DFT results

1. reaction CH3C(C)C(CH2)CH3* + O* → CH3C(C)C(CH)CH3* + OH* on the Ru(0001) surface: RPBE//rev-vdW-DF2 (remark: not checked against measurements) reaction energy with each species adsorbed separately 0.14 eV
2. C2H4_ad → 2 CH2_ad on Mo(111): optB88-vdW//rev-vdW-DF2 (remark: not checked against measurements) reaction energy with each species adsorbed separately 0.19 eV